Q: What does r2SCAN+rVV10 give for single-layer SnS-type Pb<sub>2</sub>SSe with upper Pb/S and lower Pb/Se atoms (homogeneous switching at fixed cell) (remark: not checked against measurements)?
A: The FE switching barrier height is 1.50 meV per 4-atom cell.

Task: estimate the DFT-PBEsol result for monolayer SnGeSSe adopting the SnS structure, with Ge and S located above Sn and Se (homogeneous switching at fixed cell) (remark: not checked against measurements).
Answer: FE switching barrier height 145.08 meV per 4-atom cell

Q: What does r2SCAN+rVV10 give for an SnS-type monolayer of SiGeSe2 (Si and Se above, Ge and Se below) (uniform polarization reversal at fixed lattice) (remark: not checked against measurements; the gap closes away from the polar form, so it's sensitive to the k-mesh)?
A: The FE switching barrier height is 686.65 meV per 4-atom cell.

Q: What does DFT-PBEsol give for single-layer SnS-type Sn<sub>2</sub>SSe with upper Sn/S and lower Sn/Se atoms (homogeneous switching at fixed cell) (remark: not checked against measurements)?
A: The FE switching barrier height is 8.36 meV per 4-atom cell.

Task: estimate the DFT (LDA) result for monolayer SnGeSeTe adopting the SnS structure, with Ge and Te located above Sn and Se (homogeneous switching at fixed cell) (remark: not checked against measurements).
Answer: FE switching barrier height 1.56 meV per 4-atom cell

Task: estimate the DFT-PBEsol result for an SnS-type monolayer of SiGeTe2 (Si and Te above, Ge and Te below) (uniform polarization reversal at fixed lattice) (remark: not checked against measurements).
Answer: FE switching barrier height 13.92 meV per 4-atom cell